DFT results

GGA-PBE run on InGaAlN₃ (space group No. 156) finished: lowest zone-center optical phonon frequency (negative if imaginary) = 92.60 cm-1
r²SCAN run on LaH2F (space group P6/mmm), -3% uniaxial strain along [11-20], other dimensions held finished: lowest zone-center optical phonon frequency (negative if imaginary) = 49.17 cm-1, mean high-frequency relative permittivity = 3.579
GGA-PBE run on NiAs-type PtSb (space group No. 194) finished: lowest zone-center optical phonon frequency (negative if imaginary) = 50.05 cm-1
r²SCAN run on LiBaBiTeO₆ (space group No. 216) finished: lowest zone-center optical phonon frequency (negative if imaginary) = -234.2 cm-1
r²SCAN run on GeSi₃ (space group No. 12) finished: lowest zone-center optical phonon frequency (negative if imaginary) = 100.3 cm-1
GGA-PBEsol run on HgCdSTe (space group P3m1), -0.75% uniaxial strain along [11-20] finished: lowest zone-center optical phonon frequency (negative if imaginary) = 22.56 cm-1
SevenNet-0 (machine-learned potential) run on InGa2AlO6 (space group R3) finished: lowest zone-center optical phonon frequency (negative if imaginary) = 134.9 cm-1
MACE-MPA-0 (machine-learned potential) run on Li₂Ba₂Mg₂O₅ (space group No. 164) finished: lowest zone-center optical phonon frequency (negative if imaginary) = 65.38 cm-1
PET-OMAD-S (machine-learned potential) run on SiMo4Ge7 (space group Pm) finished: lowest zone-center optical phonon frequency (negative if imaginary) = 109.4 cm-1
GGA-PBE run on magnesium selenide (space group No. 186), on the lattice of MgS finished: lowest zone-center optical phonon frequency (negative if imaginary) = 22.74 cm-1, mean high-frequency relative permittivity = 4.671, mean long-wavelength refractive index = 2.161, optical anisotropy Δn (ne − no) = 0.014 [measured: unstrained MgSe (rock salt, Fm-3m): refractive index = 2.44 (at 589 nm); unstrained MgSe (rock-salt, Fm-3m): electronic permittivity = 5.95]
PET-OMAD-S (machine-learned potential) run on InScN₂ (space group No. 33) finished: lowest zone-center optical phonon frequency (negative if imaginary) = 91.09 cm-1
Stillinger-Weber (force field) run on CdHgSSe (space group P3m1) finished: lowest zone-center optical phonon frequency (negative if imaginary) = 64.78 cm-1